DFT results

Si dangling bond back-bonded to two Si and one O near the Al2O3/Si(001) interface, 0.6 Å into the Si from interface 1, the upper (001) face of Si against Al2O3, total charge +1, reaction: Si-H + H in a bond of the channel → bare Si + H2
functional: DFT-HSE06
remark: one path at one site in one model; an end point may not be fully relaxed; more than one step, with one saddle converged; this method missed its lab check
ΔE‡ (forward): 0.91 eV

wz-Al0.83Sc0.17N with a cation-site Gd concentration of 8.33%, stress-free, one quasi-random Al36Sc8Gd4N48 cell
functional: DFT-PBEsol
remark: the same calculation in r2SCAN+rVV10 missed its lab check
k_t²: 15.5 %

a-InGaZnO4 at a low density of 4.75 g/cm³, O atom (bonded to 3 In and 1 Zn; 3.85 Å from the defect) at an O vacancy holding two H (charge 0; as two H on metals; the missing O was bonded to 2 In and 1 Ga; nearest metals Ga at 1.7 Å, In at 2.0 Å, In at 2.4 Å, Ga at 3.3 Å and Zn at 3.8 Å)
functional: DFT-r2SCAN
remark: such values missed their lab check; a learned potential made the glass
C_Q(¹⁷O): 1.43 MHz
EFG asymmetry parameter η: 0.22

gas-phase ion-pair formation e⁻ + PCl2(NEtMe) → PCl2⁻ + NEtMe⁺ (rearranged) + e⁻
functional: B2GP-PLYP-D3(BJ)//ωB97X-D3(BJ)
remark: not checked against measurements
reaction threshold energy from thermochemistry at 0 K: 6.72 eV

gas-phase ion-pair formation e⁻ + InEt3 → InEt2⁺ + C2H5⁻ + e⁻
functional: ωB97M-V//ωB97X-D3(BJ)
remark: not checked against measurements
reaction threshold energy from thermochemistry at 0 K: 8.39 eV

Si(110) surface with all other surface sites capped by H, reaction SiH3* + H* → SiH2* + H2(g) (elimination from an adsorbed fragment; the group's H leaves with the other site's H) at two bonded surface atoms (Ge-SiH3 and Ge-H), 1.25 nm² cell
functional: HSE06-D3(BJ)//r2SCAN+rVV10 with a CCSD(T) cluster correction
remark: not checked against measurements; may be too high, as the path was followed without spin; the path's product lies well above the lowest
reverse barrier from the adsorbed products: 0.38 eV

bimolecular gas-phase addition step HCl + MoO2Br2 → MoO(OH)Br2Cl
functional: ωB97M-V//ωB97X-D3(BJ)
Eckart tunnelling factor κ at 100 °C for the highest TS: 1.8
Eckart tunnelling factor κ at 200 °C for the highest TS: 1.4
Eckart tunnelling factor κ at 300 °C for the highest TS: 1.3
Eckart tunnelling factor κ at 400 °C for the highest TS: 1.2

amorphous HfO2 with 6.7 OH per 100 Å² of surface, (cyclopentadienyl)tris(dimethylamido)hafnium adsorbed on a full inhibitor layer of hexafluoroacetylacetone (enol) (bound by Hhfac + OH* → C5HO2F6* + H2O; 2.5 per nm²), less one molecule per cell,, 1.19 nm² cell
functional: transition-state theory on rev-vdW-DF2//r2SCAN+rVV10
remark: not checked against measurements; one patch of a glass that a learned potential made; the reference layer relaxed to a lower form; with estimated vibrations
Arrhenius E_a for molecular desorption at 250 °C: 0.70 eV
log10 of the rate coefficient for molecular desorption in s⁻¹ at 150 °C: 10.7
log10 of the rate coefficient for molecular desorption in s⁻¹ at 250 °C: 12.3

bare W(110), tricarbonyl(2,3-dimethylbutadiene)ruthenium adsorbed, 1.13 nm² cell
functional: r2SCAN+rVV10
molecular ΔE_ads (negative for binding): -5.74 eV

SiCl2 surface species on a CoSi2(111) slab with silicon termination
functional: detailed balance with unit sticking on RPBE//rev-vdW-DF2
remark: the same calculation in rev-vdW-DF2 missed its lab check on binding energies
log10 of the desorption rate constant in s⁻¹ at 200 °C: 0.9
log10 of the desorption rate constant in s⁻¹ at 300 °C: 3.6
log10 of the desorption rate constant in s⁻¹ at 400 °C: 5.5

vacant O site near the amorphous HfO2/monolayer WS2 interface, 5.2 Å into the amorphous HfO2 from interface 1, at a site bonded to 4 Hf
functional: HSE06+D3(BJ)
remark: one site in one model; one charge is only metastable; includes a wider rearrangement of the stack; not converged with the cell's size; a lower structure may be missing; this method missed its lab check
E_t − E_v (+2/0), a-HfO2: 4.28 eV
depth of the (+2/0) defect level below the conduction band edge of amorphous HfO2: 1.27 eV

elementary step CH3NH2* → CH3NH* + H* at the Al/Sc-terminated (111) surface of Al3Sc
functional: rev-vdW-DF2
length of the breaking N-H bond in the transition state: 1.60 angstrom
imaginary frequency of the transition state (magnitude, rigid slab): 973 1/cm
net atomic Bader charges summed over the adsorbate in the transition state: -0.79 e
ZPE correction to the forward barrier: -0.25 eV

Si, H–S defect pair (H_i–S_Si), charge +1, C3v symmetry, atom: the defect's S, with 3 Si as neighbours
functional: DFT-r2SCAN
Einstein wavenumber ν̃_E in the stiffest direction with the remaining atoms held fixed: 275 1/cm
Einstein wavenumber along the intermediate principal axis (all other atoms fixed): 273 1/cm
lowest principal Einstein frequency of the atom with the rest of the lattice held fixed: 211 1/cm

gas-phase dissociation Mg(OH)(OEt) → Mg(OH) + OEt
functional: ωB97M-V//ωB97X-D3(BJ)
remark: not checked against measurements; a structure keeps a stray imaginary mode
ΔE_diss(0 K): 4.04 eV

reaction Ir(CO)* → Ir* + CO* on Ir(111) precovered with 5.8 CO per nm², 1.03 nm² cell
functional: RPBE//rev-vdW-DF2
E_TS − E_IS, with the adsorbed reactant as initial state: 1.12 eV
change in transition-state energy from the clean surface, with both energies relative to the gas: 0.87 eV

near-interface carbon interstitial in SiO2/4H-SiC(1-100), 5.7 Å into the amorphous SiO2 from interface 1, bonded to 1 O + 1 Si at charge +2, bonded to 1 O + 2 Si at charge -2
functional: DFT-r2SCAN
remark: one site in one model; includes a wider rearrangement of the stack; the same calculation in HSE06 missed its lab check
effective correlation energy U_eff at charge state +1: 0.20 eV
effective correlation energy U_eff at charge state 0: 2.84 eV

amorphous In-Ga-Zn-O (In:Ga:Zn = 2:1:2), Ga atom (with a share of the trapped electrons; neighbours O at 1.86, 1.91 and 1.91 Å; nearest metal Ga at 2.57 Å; 1.65 Å from the defect) at an O vacancy (charge 0; the missing O was bonded to 2 Ga and 1 Zn; nearest metals Ga at 1.4 Å, Ga at 1.7 Å, Zn at 2.0 Å, Zn at 3.0 Å and In at 3.2 Å)
functional: LAK ΔSCF on r2SCAN geometries
remark: not checked against measurements; a learned potential made the glass
Ga 2p BE shift vs. mean Ga BE of the defect-free film: -0.39 eV

unsupported 8-cation-layer (101) slab cleaved from ferroelectric o-Hf0.5Zr0.5O2 (Pca21), polar axis c, Hf and Zr in alternate planes, bare
functional: r2SCAN on r2SCAN+rVV10 geometries
remark: not checked against measurements
ΔE_bulk of the parent phase relative to the m-phase (P21/c): 54.6 meV per cation
vacuum level step across the film (positive-polarization side minus negative-polarization side): -2.13 eV

Cu (Fm-3m), Cd_Cu at the (111) extrinsic stacking fault
functional: RPBE on r2SCAN geometries
remark: not checked against measurements
ΔE_seg (site adjacent to the fault plane, nearest position, negative = segregation favored): -0.021 eV
E_seg at the most stable site near the fault, negative for binding: -0.024 eV

aqueous oxidation of the Ge-Ge bond of GeH2(GeH3)-GeH3 (a cluster model of germanium) by H2O2 with HCl, 3 further explicit waters, etchant at 1 mol/L, its parts already together, one-step oxidation
functional: ωB97M-V/SMD//B3LYP-D4
remark: this method missed its lab check; the change with temperature is unreliable; probably too high, as this functional overestimates saddles with a long O-O bond; ωB97M-V's barriers for Ge and SiGe are far above those from measured etch rates
Gibbs free energy barrier at 80 °C (largest rise from the reactants or any preceding minimum): 164.7 kJ mol⁻¹
log10(k_Eyring/s⁻¹) per bond at 80 °C with 1 mol/L pre-associated etchant: -11.5

elementary step SiFI* + * → SiF* + I* on tetragonal WSi2(112) with Si termination
functional: optB88-vdW//rev-vdW-DF2
remark: not checked against measurements; the surface itself rearranges
ΔE of reaction with adsorbates at infinite separation: -0.12 eV

substitutional aluminum on the indium site with additional hydrogen in the vicinity of the amorphous Al2O3/bixbyite In2O3(001) interface, 1.1 Å into the bixbyite In2O3 from interface 1
functional: DFT-r2SCAN
remark: one site in one model; shallow levels aren't counted
stable charge state across the band gap of bixbyite In2O3: 1 e

p(2×1)-O/Mo(110) (0.5 ML, threefold hollow), N atom (in C2H6N; bonded to 2 C, and to 2 Mo of the surface) of reacted Hf(NMe2)4 (split into C6H18HfN3 (on Mo and O) and C2H6N (on Mo)), coverage 0.89 per nm²
functional: PBEsol ΔSCF on r2SCAN+rVV10 geometries
remark: its lab check passed, but had no case like this; other products may be lower
binding energy of the N 1s photoemission line (zero at the Fermi level, calibrated using one measured line): 398.47 eV

WC (P-6m2), randomly distributed substitutional O on C sites, 11.8 per 100 lattice sites, or 24% of the C sites, atoms at rest, averaged over directions
functional: PBEsol + Kubo-Greenwood
remark: not checked against measurements
ρ_res: 69.2 μΩ cm
residual resistivity per unit defect concentration: 5.9 μΩ cm per % of sites

pair of neutral F and K atoms in vacuum, lowest electronic state found, relative to the separate atoms
functional: scalar-relativistic LDA
remark: not checked against measurements
energy relative to the separated atoms at R = 1.5 Å: -1.116 eV
energy relative to the separated atoms at R = 1.6 Å: -3.080 eV
energy relative to the separated atoms at R = 1.8 Å: -5.178 eV

rutile modification of TiO2, (111) film strained 50% of the way to the lattice of WO2, space group C2/c, the ideal rutile cell's axes a ≤ b
functional: DFT-PBEsol
remark: not checked against measurements
unit cell parameter a: 4.670 angstrom
unit-cell dimension b: 4.670 angstrom
lattice parameter c: 2.926 angstrom
formula-unit volume: 31.89 Å3
maximum deviation from 90° of the angles between lattice vectors: 1.8 deg

polar orthorhombic (Pca21) HfO2 with Ba on 3.12% of the cation sites and compensating vacancies on 1.56% of the O sites, (001) film at -2% biaxial strain, one quasi-random Hf31BaO63 cell
functional: r2SCAN+rVV10
density: 10.656 g/cc
effective polar optical phonon frequency: 323 1/cm

the gas-phase ligand exchange Pt(MeCp)(CH3)3 + AlCl3 → Pt(MeCp)(CH3)2Cl + Al(CH3)Cl2
functional: ωB97X-D3(BJ)
ΔS‡(298 K, 1 bar) relative to separated reactants on the singlet surface: -197.1 J/(mol K)
zero-point energy correction to the activation enthalpy from separated reactants (singlet pathway): 2.0 kJ mol⁻¹

the gas-phase reaction HfCpCl3 + Si(NH2)4 → Hf(NHSi(NH2)3)CpCl2 + HCl, second reactant: a molecular model of an amino group; surface modeled: silicon nitride
functional: r2SCAN-D4//ωB97X-D3(BJ)
remark: not checked against measurements; the saddle lies below the separated products; another of the model's groups binds in the highest saddle, which may lie too low
enthalpy barrier at 298 K with respect to the free reactants on the singlet potential energy surface: -7.2 kJ mol⁻¹

inward diffusion of H at the Rh(111) surface, the most weakly bound atom of an adsorbed layer of 10.6 H atoms/nm² (6 per cell), with the others left on the surface, from its most stable site up to 2.15 Å deep to that 2.15 to 4.3 Å deep
functional: r2SCAN+rVV10 on rescaled rev-vdW-DF2 geometries
remark: not checked against measurements; the slab may have a lower magnetic state
overall energy barrier without zero-point correction: 0.53 eV

TaP (I4_1md), freestanding 1.71-nm-thick (001)-oriented thin film, 12 atomic layers, unlike faces with the top one Ta-terminated, 300 K, current along the less conductive in-plane <100> axis
functional: RPBE on rescaled r2SCAN geometries
remark: not checked against measurements; functionals differ widely on its moments
G_ball/W: 7.57 G₀/nm
ballistic conductance per unit cross-sectional area: 0.341 ×10¹⁵ S/m²
ballistic conductance per unit area relative to bulk: 6.75
σ/σ_bulk (same constant τ): 4.48
percentage of ballistic conductance carried by majority-spin electrons: 53 %

gas-phase dissociation HfCp⁺ → Hf + Cp⁺
functional: ωB97M-V//ωB97X-D3(BJ)
remark: not checked against measurements; a ground state's spin is unsure; spin-contaminated; an atom's spin-orbit lowering may be too small
0 K dissociation energy: 6.55 eV